Simulation summary

## CdZnO$_2$ (R$\bar{3}$m, #166)
r2SCAN meta-GGA results
calculated E$_{gap}$: 0.5 eV

## KLiTe$_2$ (P6$_3$/mmc, #194), at 0.5 GPa
PBE+D4 results
remark: without LO-TO splitting
highest Γ-point phonon frequency: 194 cm-1